DFT results

a-InGaZnO (In:Ga:Zn = 4:1:1), metal atom (of those within 4 Å) whose 1s level changes most at interstitial H (charge +1) / r²SCAN ΔSCF (remark: not checked against measurements; a learned potential made the glass; without the cell's charged background, about 0.2 eV higher per unit of positive charge; some sites aren't minima in HSE06; some sites include a lasting rearrangement of the glass) / In 3d BE shift vs. the defect-free film's In mean (average of the 10 sites with 5 O as bonded neighbors): 0.28 eV / In 3d BE shift vs. the defect-free film's In mean (average of the 12 sites with 6 O as bonded neighbors): 0.17 eV